NiSi on AlAs(001) / r2SCAN with HSE06 band edges (remark: this method failed a lab check: a barrier's change between two contacts on one III–V crystal; this method failed a lab check: a barrier's change between two nitrides or other such compounds on Si or Ge) / electron barrier: 0.88 eV / hole barrier: 1.11 eV
Imm2 Cu2GeTe3(010) on Pnnm RuP2(101) / r2SCAN+rVV10 with HSE06 band edges (remark: this method failed a lab check: a barrier's change between two metals on one substrate) / electron barrier: 0.62 eV / hole barrier: 0.42 eV
amorphous ErNbO4 on Si3Ge / r2SCAN with hybrid band edges (remark: a learned potential made the glass; this method failed its lab check; 4f levels left out) / electron barrier: 0.683 eV / hole barrier: 3.765 eV
Ru on F-terminated diamond(110) / r2SCAN with HSE06 band edges (remark: this method failed its lab check) / electron barrier: 1.29 eV / hole barrier: 4.01 eV
HoS(100)/CuBS₂(110) interface / r2SCAN+rVV10 with HSE06 band edges (remark: this method failed a lab check: a barrier's change between two metals on one substrate; 4f levels left out) / electron barrier: 1.11 eV / hole barrier: 1.62 eV
HfN(100)/BaTiSi₃O₉(0001) interface / r2SCAN+rVV10 with HSE06 band edges (remark: this method failed a lab check: a barrier's change between two metals on one substrate) / electron barrier: 1.31 eV / hole barrier: 3.76 eV
interface of Mo(110) on 4H-SiC(0001) / DFT-HSE06 (remark: the cell has a built-in field; an idealized interface; the same calculation in r2SCAN failed its lab check on Si and Ge) / electron barrier: 1.95 eV / hole barrier: 1.19 eV
ScGa/InGaP₂(110) metal-semiconductor junction / r2SCAN with HSE06 band edges (remark: this method failed its lab check) / electron barrier: 0.55 eV / hole barrier: 1.18 eV
RhGa on SiGe(001) / r2SCAN with HSE06 band edges (remark: this method failed its lab check) / electron barrier: 0.75 eV / hole barrier: 0.29 eV
TaSi2 on CdSe(000-1) / r2SCAN with HSE06 band edges (remark: this method failed a lab check: a barrier's change between two contacts on one III–V crystal; this method failed a lab check: a barrier's change between two nitrides or other such compounds on Si or Ge) / electron barrier: -0.11 eV / hole barrier: 1.53 eV
TiIr₃/Si(100) metal-semiconductor junction / r2SCAN with HSE06 band edges (remark: this method failed its lab check) / electron barrier: 0.45 eV / hole barrier: 0.67 eV
ZrMo₂(111)/trigonal La₂O₃(0001) interface / r2SCAN+rVV10 with HSE06 band edges (remark: this method failed a lab check: a barrier's change between two metals on one substrate) / electron barrier: 1.40 eV / hole barrier: 3.87 eV
Al(100)/MoTe₂ monolayer contact / r2SCAN+rVV10 with HSE06 band edges (remark: this method failed a lab check: a barrier's change between two contacts, against spectra) / electron barrier: 0.667 eV / hole barrier: 0.709 eV
Pd₂Si(112̄1)/NdRhO₃(011) interface / r2SCAN+rVV10 with HSE06 band edges (remark: this method failed a lab check: a barrier's change between two metals on one substrate; 4f levels left out) / electron barrier: 1.00 eV / hole barrier: 1.26 eV
Ta₂Ni(101)/AlN(101̄0) interface / r2SCAN+rVV10 with HSE06 band edges (remark: this method failed a lab check: a barrier's change between two metals on one substrate) / electron barrier: 2.39 eV / hole barrier: 3.26 eV
Cu(111)/MgF₂(110) interface / r2SCAN+rVV10 with HSE06 band edges (remark: this method failed a lab check: a barrier's change between two metals on one substrate) / electron barrier: 2.95 eV / hole barrier: 6.68 eV